PET-OMAD-S (machine-learned potential) predicts that rhombohedral Al4PAs2Sb (space group R3m) (remark: without LO-TO splitting) has a highest zone-center phonon of 416 cm-1.
r2SCAN predicts that CsKOsO4 (space group I-4) (remark: without LO-TO splitting) has a highest zone-center phonon of 895 cm-1.
r2SCAN+rVV10 gives rhombohedral Na2MoBr6 (space group R-3) (uniaxial strain ∥ [11-20]: -4.5%, transverse dimensions constant) (remark: without LO-TO splitting) a highest zone-center phonon of 234 cm-1.
HSEsol predicts that orthorhombic Pb2MnO3 (space group Immm) (remark: not the ground state; without LO-TO splitting) has a highest zone-center phonon of 566 cm-1.
PBEsol gives rhombohedral CdBi4Sb4Se (space group R3m) (at the lattice parameters of CdIn4Sb4Se) (remark: without LO-TO splitting) a highest zone-center phonon of 165 cm-1.
r2SCAN predicts that orthorhombic Ga3AlPAs3 (space group Pmm2) ((001) biaxial strain, ε = -3%) (remark: without LO-TO splitting) has a highest zone-center phonon of 441 cm-1.
PBEsol gives monoclinic Sn5GeSi3C (space group Cm) (at 0.5 GPa) (remark: without LO-TO splitting) a highest zone-center phonon of 546 cm-1.
r2SCAN+rVV10 gives rhombohedral ScGaSb2Te6 (space group R3m) (remark: without LO-TO splitting) a highest zone-center phonon of 238 cm-1.
r2SCAN gives monoclinic Hg2Cd2Se3Te (space group Pm) (remark: without LO-TO splitting) a highest zone-center phonon of 184 cm-1.
r2SCAN predicts that tetragonal BaSr3Ni4Si4 (space group I4mm) (at 2 GPa) (remark: without LO-TO splitting) has a highest zone-center phonon of 368 cm-1.
PET-OMat-S (machine-learned potential) gives rhombohedral Al7P2As2Sb3 (space group R3m) (remark: without LO-TO splitting) a highest zone-center phonon of 421 cm-1.
PBEsol gives orthorhombic Hg3Zn2Al (space group Cmmm) (remark: without LO-TO splitting) a highest zone-center phonon of 175 cm-1.